Task: estimate the OFR2 result for hexagonal SnLaAl in P6_3/mmc, hexagonal (remark: doubtful).
Answer: density of states within about 0.2 eV of the Fermi level 0.242 states/eV per atom

Q: What does optB88-vdW give for HfRu2Si2 in I4/mmm?
A: The density of states within about 0.2 eV of the Fermi level is 0.350 states/eV per atom.

Q: What does GGA-PBEsol give for cubic CuAg in Pm-3m, cubic?
A: The density of states within about 0.2 eV of the Fermi level is 0.286 states/eV per atom, the mean Fermi velocity is 12.57 10⁵ m/s, the elastic constant C11 is 136.5 GPa, the elastic constant C12 is 138.4 GPa and the elastic constant C44 is 82.11 GPa.

Q: What does GGA-PBEsol give for orthorhombic V4WTa in Cmmm, orthorhombic?
A: The density of states within about 0.2 eV of the Fermi level is 1.367 states/eV per atom, the shear modulus (Hill average) is 45.72 GPa, the Young's modulus (Hill average) is 128.1 GPa, the Poisson's ratio (Hill average) is 0.401, the longitudinal speed of sound in a polycrystal is 4.988 km/s and the transverse speed of sound in a polycrystal is 2.027 km/s.

Task: estimate the revTPSS result for RuSn2 in I4/mcm (+0.8% biaxial strain in the (100) plane).
Answer: density of states within about 0.2 eV of the Fermi level 0.630 states/eV per atom

Q: What does GGA-PBEsol give for hexagonal PtRhZr in P6_3/mmc, hexagonal?
A: The density of states within about 0.2 eV of the Fermi level is 0.603 states/eV per atom, the shear modulus (Hill average) is 54.26 GPa, the Young's modulus (Hill average) is 150.3 GPa, the elastic constant C11 is 326.6 GPa, the elastic constant C12 is 201.9 GPa and the elastic constant C13 is 128.8 GPa.

Q: What does SCAN give for MoB3 in R-3m (+0.8% biaxial strain in the (0001) plane)?
A: The density of states within about 0.2 eV of the Fermi level is 0.107 states/eV per atom.

Q: What does r²SCAN+D3(BJ)-ATM give for infinite-layer CuSrO2 in P4/mmm, tetragonal?
A: The density of states within about 0.2 eV of the Fermi level is 0.173 states/eV per atom, the mean Fermi velocity is 6.912 10⁵ m/s, the Drude plasma energy (mean over directions) is 4.146 eV, the Drude plasma energy (in the basal plane) is 5.069 eV, the resistivity times mean free path, ρλ (mean over directions) is 20.41 10⁻¹⁶ Ω m² and the resistivity times mean free path, ρλ (in the basal plane) is 13.65 10⁻¹⁶ Ω m².

Task: estimate the r²SCAN+SOC result for tetragonal CuPtBaGe2 in I-4m2, tetragonal.
Answer: density of states within about 0.2 eV of the Fermi level 0.506 states/eV per atom

Q: What does WC give for FeB-type TiSi in Pnma, orthorhombic (+1% biaxial strain parallel to (001))?
A: The density of states within about 0.2 eV of the Fermi level is 0.312 states/eV per atom.

Q: What does HSE give for NaAgH3 in I4/mmm?
A: The density of states within about 0.2 eV of the Fermi level is 0.069 states/eV per atom, the shear modulus (Hill average) is 19.88 GPa, the Young's modulus (Hill average) is 50.89 GPa, the elastic constant C11 is 86.70 GPa, the elastic constant C12 is 39.93 GPa and the elastic constant C13 is 14.39 GPa.

Q: What does r²SCAN give for cubic Ru2NbZr in Fm-3m, cubic?
A: The density of states within about 0.2 eV of the Fermi level is 0.844 states/eV per atom, the mean Fermi velocity is 3.709 10⁵ m/s, the Drude plasma energy (mean over directions) is 4.833 eV and the resistivity times mean free path, ρλ (mean over directions) is 10.74 10⁻¹⁶ Ω m².

Task: estimate the HSE result for tetragonal AlNiCo2 in P4/mmm, tetragonal (uniaxial strain ε = -3% along [110]).
Answer: density of states within about 0.2 eV of the Fermi level 0.271 states/eV per atom, spin polarisation near the Fermi level 2.08 %, largest spin moment on one atom 1.973 μB, energy relative to the unstrained cell 13.45 meV/atom and uniaxial stress, positive in tension -12.90 GPa

Q: What does DFT-LDA give for cubic V4MoSc in F-43m, cubic (lattice parameters set to ScMoCr4 values)?
A: The density of states within about 0.2 eV of the Fermi level is 1.575 states/eV per atom.

Q: What does GGA-PBEsol give for monoclinic Ag4PdCu in C2/m, monoclinic?
A: The density of states within about 0.2 eV of the Fermi level is 0.306 states/eV per atom, the shear modulus (Hill average) is 37.67 GPa, the Young's modulus (Hill average) is 103.5 GPa, the Poisson's ratio (Hill average) is 0.374, the longitudinal speed of sound in a polycrystal is 4.169 km/s and the transverse speed of sound in a polycrystal is 1.869 km/s.

Q: What does r²SCAN give for orthorhombic Nb5Ge in Cmmm, orthorhombic?
A: The density of states within about 0.2 eV of the Fermi level is 0.757 states/eV per atom, the Drude plasma energy (mean over directions) is 3.706 eV and the resistivity times mean free path, ρλ (mean over directions) is 14.38 10⁻¹⁶ Ω m².